First-principles data

Crystal, Theory, Remark, Segregation energy from the same defect in bulk Al3Sc (negative if bound) [eV]
diffusion of the interstitial H along the Σ3 (112)[1-10] symmetric tilt grain boundary in L12 Al3Sc, RPBE, not checked against measurements, -0.68